Task: estimate the rev-vdW-DF2 result for an ordered monolayer of the phosphonic acid C2H7O3P (R-PO(OH)2 → RPO3H* + ½ H2, R = ethyl) on bare Cu(111) (5.21 molecules per nm², 2 per cell) (remark: not checked against measurements).
Answer: reaction energy per molecule (from the uncoated surface and the gas, negative if favourable) -1.35 eV, reaction energy per area (from the uncoated surface and the gas, negative if favourable) -7.0 eV/nm² and work function of the uncoated surface 5.07 eV

Task: estimate the BEEF-vdW on rev-vdW-DF2 geometries result for an ordered monolayer of the thiol C12H23F3S (R-SH → RS* + ½ H2, R = 12,12,12-trifluorododecyl) on unmodified tungsten (110) (coverage 3.54 molecules nm⁻², 1 per surface cell) (remark: not checked against measurements).
Answer: reaction energy per molecule (from the uncoated surface and the gas, negative if favourable) -2.99 eV and work function of the uncoated surface 5.06 eV

Task: estimate the optB88-vdW on rev-vdW-DF2 geometries result for an ordered monolayer of the alcohol C10H5F17O (R-OH → RO* + H*, R = 1H,1H,2H,2H-perfluorodecyl, H* on a surface anion) on bare Cu2O(111) (3.23 molecules per nm², 1 per cell) (remark: not checked against measurements; a non-stoichiometric surface may be more stable; protons moved, so the layer isn't quite the equation's product; includes a rearrangement of the surface).
Answer: reaction energy per molecule (from the uncoated surface and the gas, negative if favourable) -2.46 eV

Q: What does BEEF-vdW on rev-vdW-DF2 geometries give for an ordered monolayer of the amine C8H19N (R-NH2 → RNH2*, R = octyl) on (-111) face of bare monoclinic HfO2 (coverage 2.29 molecules nm⁻², 1 per surface cell) (remark: not checked against measurements)?
A: The reaction energy per molecule (from the uncoated surface and the gas, negative if favourable) is -1.57 eV.

Q: What does BEEF-vdW on rev-vdW-DF2 geometries give for an ordered monolayer of the phosphonic acid C12H11O3P (R-PO(OH)2 → RPO3H* + ½ H2, R = biphenyl-4-yl) on uncoated TiN(100) substrate (coverage 3.2 molecules nm⁻², 2 per surface cell) (remark: not checked against measurements)?
A: The reaction energy per molecule (from the uncoated surface and the gas, negative if favourable) is -3.20 eV and the work function of the uncoated surface is 3.15 eV.

Q: What does rev-vdW-DF2 give for an ordered monolayer of the alkyne C20H38 (Si-H* + R-C≡CH → Si-CH=CHR*, R = octadecyl) on H-passivated Si(111) surface with one H per top-layer Si (coverage 3.91 molecules nm⁻², 2 per surface cell) (remark: not checked against measurements)?
A: The reaction energy per molecule (from the uncoated surface and the gas, negative if favourable) is -3.51 eV and the reaction energy per area (from the uncoated surface and the gas, negative if favourable) is -13.7 eV/nm².

Q: What does optB88-vdW on rev-vdW-DF2 geometries give for an ordered monolayer of the carboxylic acid C13H23F3O2 (R-COOH → RCOO* + ½ H2, R = 12,12,12-trifluorododecyl) on unmodified molybdenum (110) (coverage 4.09 molecules nm⁻², 2 per surface cell) (remark: not checked against measurements; a carboxylate has bent over, and binds through its carbon too)?
A: The reaction energy per molecule (from the uncoated surface and the gas, negative if favourable) is -3.79 eV.

Task: estimate the r2SCAN+rVV10 on rev-vdW-DF2 geometries result for an ordered monolayer of the sulfonic acid C6H6O3S (R-SO3H → RSO3* + H*, R = phenyl, H* on a surface anion) on clean α-Al2O3(0001) surface (coverage 2.56 molecules nm⁻², 1 per surface cell) (remark: not checked against measurements).
Answer: reaction energy per molecule (from the uncoated surface and the gas, negative if favourable) -3.44 eV

Q: What does optB88-vdW on rev-vdW-DF2 geometries give for an ordered monolayer of the aminosilane C8H21NSi (O-H* + R-SiMe2(NMe2) → O-SiMe2R* + HNMe2, R = butyl) on α-quartz SiO2(0001) with 9.7 geminal silanols per nm² (1.95 molecules per nm², 2 per cell) (remark: not checked against measurements)?
A: The reaction energy per molecule (from the uncoated surface and the gas, negative if favourable) is -1.07 eV.

Q: What does optB88-vdW on rev-vdW-DF2 geometries give for an ordered monolayer of the carboxylic acid C9H18O2 (R-COOH → RCOO* + H*, R = octyl, H* on a surface anion) on (001) face of bare monoclinic WO3 (coverage 3.69 molecules nm⁻², 2 per surface cell) (remark: not checked against measurements; protons moved, so the layer isn't quite the equation's product)?
A: The reaction energy per molecule (from the uncoated surface and the gas, negative if favourable) is -2.26 eV.

Q: What does r2SCAN+rVV10 on rev-vdW-DF2 geometries give for an ordered monolayer of the amine C12H27N (R-NH2 → RNH2*, R = dodecyl) on adsorbate-free anatase TiO2(101) (coverage 5.17 molecules nm⁻², 2 per surface cell) (remark: not checked against measurements)?
A: The reaction energy per molecule (from the uncoated surface and the gas, negative if favourable) is -2.12 eV.

Q: What does optB88-vdW on rev-vdW-DF2 geometries give for an ordered monolayer of the thiol C11H24OS (R-SH → RS* + ½ H2, R = 11-hydroxyundecyl) on unmodified cobalt (0001) (coverage 4.76 molecules nm⁻², 1 per surface cell) (remark: not checked against measurements)?
A: The reaction energy per molecule (from the uncoated surface and the gas, negative if favourable) is -2.97 eV.